Simulation summary

At the r²SCAN+rVV10 level, the reaction Ru(tmm)(CO)3 → C7H5O3Ru* + H* (by C-H scission, on the surface's metal atoms; Ru(tmm)(CO)3 = tricarbonyl(trimethylenemethane)ruthenium) on bare tetragonal W2N(001), of the β-Mo2N type (1.46 nm² cell) (remark: the slab has a lower form) shows a dTS(C–H) of the bond cleaved in the reaction of 1.69 Å, a minimum possible magnitude of the transition state's imaginary frequency of 786 cm^-1 and a zero-point energy of the transition state less that of the separated reactants of -0.27 eV.